When TiAgS<sub>2</sub> in P6<sub>3</sub>/mmc is calculated with r2SCAN, the spectral width of the indefinite-permittivity range is 0.00 eV and the average imaginary part of the interband relative permittivity (800–2500 nm) is 10.

We ran r2SCAN on Sn<sub>2</sub>Ga<sub>4</sub>In<sub>5</sub> in C2/m and found that its spectral width of the indefinite-permittivity range is 0.00 eV and its average imaginary part of the interband relative permittivity (800–2500 nm) is 92.

We ran r2SCAN on Rh<sub>6</sub>NiCr in P4/mmm and found that its spectral width of the indefinite-permittivity range is 0.00 eV and its average imaginary part of the interband relative permittivity (800–2500 nm) is 73.

When La2Pt2Zn in P4/mbm is calculated with r2SCAN, the spectral width of the indefinite-permittivity range is 0.00 eV and the average imaginary part of the interband relative permittivity (800–2500 nm) is 34.